crystal  symmetry  functional  result
triclinic C13H17BrCl2N2OPtS  P-1  r²SCAN+rVV10  DOS effective mass m_d* of the conduction band 8.6 m₀; 300 K effective density of conduction-band states N_C 6.4e+20 cm^-3; energy offset of the second conduction band from the first 0.04 eV; effective mass of holes 14 m₀; m*_DOS,h 9.6 m₀; effective density of states at the valence band edge at 300 K 7.5e+20 cm^-3
trigonal strontium magnesium sulfide (Sr2MgS3)  P-3m1  DFT (r2SCAN)  DOS effective mass m_d* of the conduction band 1.1 m₀; 300 K effective density of conduction-band states N_C 2.8e+19 cm^-3; energy offset of the second conduction band from the first 1.57 eV; effective mass of holes 0.77 m₀; m*_DOS,h 0.77 m₀; effective density of states at the valence band edge at 300 K 1.7e+19 cm^-3
triclinic nickel gallium selenide (NiGa2Se4)  P1  DFT (r2SCAN)  DOS effective mass m_d* of the conduction band 6.7 m₀; 300 K effective density of conduction-band states N_C 4.3e+20 cm^-3; separation between the lowest conduction band and the next one of the same spin 0.01 eV; effective mass of holes 2.0 m₀; m*_DOS,h 4.8 m₀; effective density of states at the valence band edge at 300 K 2.6e+20 cm^-3
monoclinic Ga2MgTe2Se2  C2  r²SCAN+rVV10  DOS effective mass m_d* of the conduction band 0.50 m₀; 300 K effective density of conduction-band states N_C 8.8e+18 cm^-3; energy offset of the second conduction band from the first 0.22 eV; effective mass of holes 0.51 m₀; m*_DOS,h 1.1 m₀; effective density of states at the valence band edge at 300 K 2.8e+19 cm^-3
triclinic gadolinium tungsten oxide (Gd2W2O9)  P-1  DFT (r2SCAN)  DOS effective mass m_d* of the conduction band 5.3 m₀; 300 K effective density of conduction-band states N_C 3.1e+20 cm^-3; separation between the lowest conduction band and the next one of the same spin 0.29 eV; effective mass of holes 5.6 m₀; m*_DOS,h 8.0 m₀; effective density of states at the valence band edge at 300 K 5.7e+20 cm^-3
orthorhombic AgHF4  Cmcm  r²SCAN+rVV10  DOS effective mass m_d* of the conduction band 16 m₀; 300 K effective density of conduction-band states N_C 1.5e+21 cm^-3; energy offset of the second conduction band from the first 0.00 eV; effective mass of holes 3.3 m₀; m*_DOS,h 12 m₀; effective density of states at the valence band edge at 300 K 1e+21 cm^-3
trigonal barium yttrium silver fluoride (BaYAgF6)  P-31c  DFT (r2SCAN)  DOS effective mass m_d* of the conduction band 0.64 m₀; 300 K effective density of conduction-band states N_C 1.3e+19 cm^-3; energy offset of the second conduction band from the first 0.77 eV; m*_DOS,h 43 m₀; effective density of states at the valence band edge at 300 K 7.1e+21 cm^-3; valence-band separation E_v1 − E_v2 0.00 eV
orthorhombic copper cobalt palladium oxide (CuCoPdO4)  Imma  r²SCAN+U  DOS effective mass m_d* of the conduction band 1.2 m₀; 300 K effective density of conduction-band states N_C 3.2e+19 cm^-3; energy offset of the second conduction band from the first 0.11 eV; effective mass of holes 4.4 m₀; m*_DOS,h 4.4 m₀; effective density of states at the valence band edge at 300 K 2.3e+20 cm^-3
La2FeGaO6  P21/c  r²SCAN+U  DOS effective mass m_d* of the conduction band 8.8 m₀; 300 K effective density of conduction-band states N_C 6.5e+20 cm^-3; separation between the lowest conduction band and the next one of the same spin 0.00 eV; effective mass of holes 1.2 m₀; m*_DOS,h 2.4 m₀; effective density of states at the valence band edge at 300 K 9.1e+19 cm^-3
KSrOsO4  I4mm  DFT (r2SCAN)  DOS effective mass m_d* of the conduction band 3.2 m₀; 300 K effective density of conduction-band states N_C 1.5e+20 cm^-3; separation between the lowest conduction band and the next one of the same spin 0.28 eV; effective mass of holes 2.5 m₀; m*_DOS,h 5.4 m₀; effective density of states at the valence band edge at 300 K 3.1e+20 cm^-3
tetragonal CsKEu2Bi2 intermetallic  P4mm  r²SCAN+rVV10  DOS effective mass m_d* of the conduction band 0.44 m₀; 300 K effective density of conduction-band states N_C 7.3e+18 cm^-3; separation between the lowest conduction band and the next one of the same spin 0.38 eV; absolute energy difference between the majority- and minority-spin conduction band edges 0.10 eV; m*_DOS,h 38 m₀; effective density of states at the valence band edge at 300 K 5.9e+21 cm^-3
orthorhombic Pd3Cs2Po4  Fmmm  r²SCAN+rVV10  DOS effective mass m_d* of the conduction band 1.3 m₀; 300 K effective density of conduction-band states N_C 3.8e+19 cm^-3; energy offset of the second conduction band from the first 0.52 eV; effective mass of holes 0.58 m₀; m*_DOS,h 0.99 m₀; effective density of states at the valence band edge at 300 K 2.5e+19 cm^-3
monoclinic yttrium iodide (Y2I3)  C2/m  r²SCAN+rVV10  DOS effective mass m_d* of the conduction band 1.9 m₀; 300 K effective density of conduction-band states N_C 6.7e+19 cm^-3; energy offset of the second conduction band from the first 0.31 eV; effective mass of holes 5.3 m₀; m*_DOS,h 7.3 m₀; effective density of states at the valence band edge at 300 K 5e+20 cm^-3
monoclinic C20H22O4  C2  r²SCAN+rVV10  DOS effective mass m_d* of the conduction band 9.8 m₀; 300 K effective density of conduction-band states N_C 7.7e+20 cm^-3; energy offset of the second conduction band from the first 0.28 eV; effective mass of holes 6.3 m₀; m*_DOS,h 9.0 m₀; effective density of states at the valence band edge at 300 K 6.7e+20 cm^-3
rhombohedral SrTlTeBr  R3m  r²SCAN+rVV10  DOS effective mass m_d* of the conduction band 0.31 m₀; 300 K effective density of conduction-band states N_C 4.3e+18 cm^-3; energy offset of the second conduction band from the first 1.42 eV; effective mass of holes 0.74 m₀; m*_DOS,h 0.89 m₀; effective density of states at the valence band edge at 300 K 2.1e+19 cm^-3
orthorhombic barium platinum sulfide (BaPtS2)  Cmcm  r²SCAN+rVV10  DOS effective mass m_d* of the conduction band 0.70 m₀; 300 K effective density of conduction-band states N_C 1.5e+19 cm^-3; energy offset of the second conduction band from the first 0.64 eV; effective mass of holes 0.77 m₀; m*_DOS,h 3.3 m₀; effective density of states at the valence band edge at 300 K 1.5e+20 cm^-3
monoclinic NpO5As  C2/c  DFT (r2SCAN)  DOS effective mass m_d* of the conduction band 11 m₀; 300 K effective density of conduction-band states N_C 9.2e+20 cm^-3; separation between the lowest conduction band and the next one of the same spin 0.00 eV; effective mass of holes 10 m₀; m*_DOS,h 9.8 m₀; effective density of states at the valence band edge at 300 K 7.6e+20 cm^-3
rhombohedral ferric bromide  R-3  r²SCAN+U+rVV10  DOS effective mass m_d* of the conduction band 8.9 m₀; 300 K effective density of conduction-band states N_C 6.7e+20 cm^-3; separation between the lowest conduction band and the next one of the same spin 0.00 eV; effective mass of holes 3.6 m₀; m*_DOS,h 7.7 m₀; effective density of states at the valence band edge at 300 K 5.4e+20 cm^-3
monoclinic C5H6O6U  P2_1/c  r²SCAN+rVV10  DOS effective mass m_d* of the conduction band 36 m₀; 300 K effective density of conduction-band states N_C 5.5e+21 cm^-3; energy offset of the second conduction band from the first 0.00 eV; effective mass of holes 20 m₀; effective mass of holes within the layers 14 m₀; m*_DOS,h 16 m₀
monoclinic RuAsP  P2/m  DFT (r2SCAN)  DOS effective mass m_d* of the conduction band 1.4 m₀; 300 K effective density of conduction-band states N_C 4.2e+19 cm^-3; energy offset of the second conduction band from the first 0.36 eV; effective mass of holes 0.27 m₀; m*_DOS,h 0.45 m₀; effective density of states at the valence band edge at 300 K 7.5e+18 cm^-3
monoclinic calcium platinum tin oxide (Ca2PtSnO6)  P2_1/c  DFT (r2SCAN)  DOS effective mass m_d* of the conduction band 2.9 m₀; 300 K effective density of conduction-band states N_C 1.2e+20 cm^-3; energy offset of the second conduction band from the first 0.00 eV; effective mass of holes 1.8 m₀; m*_DOS,h 3.5 m₀; effective density of states at the valence band edge at 300 K 1.6e+20 cm^-3
monoclinic rubidium rhodium sulfide (RbRh5S8)  C2/m  DFT (r2SCAN)  DOS effective mass m_d* of the conduction band 5.6 m₀; 300 K effective density of conduction-band states N_C 3.3e+20 cm^-3; energy offset of the second conduction band from the first 0.14 eV; effective mass of holes 1.7 m₀; m*_DOS,h 3.1 m₀; effective density of states at the valence band edge at 300 K 1.4e+20 cm^-3
monoclinic CsAcS2O8  P2_1/m  DFT (r2SCAN)  DOS effective mass m_d* of the conduction band 0.50 m₀; 300 K effective density of conduction-band states N_C 8.9e+18 cm^-3; energy offset of the second conduction band from the first 0.61 eV; effective mass of holes 7.1 m₀; m*_DOS,h 8.8 m₀; effective density of states at the valence band edge at 300 K 6.6e+20 cm^-3
orthorhombic MnNaSeS  Pmmn  DFT (r2SCAN)  DOS effective mass m_d* of the conduction band 2.8 m₀; 300 K effective density of conduction-band states N_C 1.2e+20 cm^-3; separation between the lowest conduction band and the next one of the same spin 0.04 eV; effective mass of holes 0.62 m₀; m*_DOS,h 1.1 m₀; effective density of states at the valence band edge at 300 K 3e+19 cm^-3
tetragonal zinc gold fluoride (ZnAu2F8)  P4/mcc  DFT (r2SCAN)  DOS effective mass m_d* of the conduction band 1.5 m₀; 300 K effective density of conduction-band states N_C 4.6e+19 cm^-3; energy offset of the second conduction band from the first 0.41 eV; effective mass of holes 2.6 m₀; m*_DOS,h 4.3 m₀; effective density of states at the valence band edge at 300 K 2.2e+20 cm^-3
rhombohedral La2H4Se  R-3m  DFT (r2SCAN)  DOS effective mass m_d* of the conduction band 3.6 m₀; 300 K effective density of conduction-band states N_C 1.7e+20 cm^-3; energy offset of the second conduction band from the first 0.23 eV; effective mass of holes 0.56 m₀; m*_DOS,h 0.87 m₀; effective density of states at the valence band edge at 300 K 2e+19 cm^-3
monoclinic strontium cadmium titanium oxide (SrCdTi2O6)  C2/c  DFT (r2SCAN)  DOS effective mass m_d* of the conduction band 0.87 m₀; 300 K effective density of conduction-band states N_C 2e+19 cm^-3; energy offset of the second conduction band from the first 0.14 eV; effective mass of holes 3.0 m₀; m*_DOS,h 3.0 m₀; effective density of states at the valence band edge at 300 K 1.3e+20 cm^-3
trigonal ordered Cd0.5Zn0.5Te  P3m1  r²SCAN+rVV10  DOS effective mass m_d* of the conduction band 0.11 m₀; 300 K effective density of conduction-band states N_C 9.5e+17 cm^-3; energy offset of the second conduction band from the first 0.83 eV; effective mass of holes 0.77 m₀; m*_DOS,h 1.3 m₀; effective density of states at the valence band edge at 300 K 3.6e+19 cm^-3
triclinic KMnP2O8  P-1  r²SCAN+U  DOS effective mass m_d* of the conduction band 1.5 m₀; 300 K effective density of conduction-band states N_C 4.5e+19 cm^-3; separation between the lowest conduction band and the next one of the same spin 1.69 eV; absolute energy difference between the majority- and minority-spin conduction band edges 2.51 eV; effective mass of holes 3.4 m₀; m*_DOS,h 5.8 m₀
monoclinic zinc beryllium chloride (ZnBe2Cl6)  C2/c  DFT (r2SCAN)  DOS effective mass m_d* of the conduction band 0.80 m₀; 300 K effective density of conduction-band states N_C 1.8e+19 cm^-3; energy offset of the second conduction band from the first 0.84 eV; effective mass of holes 4.4 m₀; m*_DOS,h 10 m₀; effective density of states at the valence band edge at 300 K 7.9e+20 cm^-3
rhombohedral sodium platinum arsenide (Na6PtAs2)  R-3m  DFT (r2SCAN)  DOS effective mass m_d* of the conduction band 1.6 m₀; 300 K effective density of conduction-band states N_C 5.3e+19 cm^-3; energy offset of the second conduction band from the first 1.57 eV; effective mass of holes 1.3 m₀; m*_DOS,h 2.9 m₀; effective density of states at the valence band edge at 300 K 1.3e+20 cm^-3
triclinic cesium uranium tungsten oxide (Cs2U2W2O13)  P-1  DFT (r2SCAN)  DOS effective mass m_d* of the conduction band 4.1 m₀; 300 K effective density of conduction-band states N_C 2.1e+20 cm^-3; energy offset of the second conduction band from the first 0.06 eV; effective mass of holes 7.3 m₀; m*_DOS,h 12 m₀; effective density of states at the valence band edge at 300 K 9.9e+20 cm^-3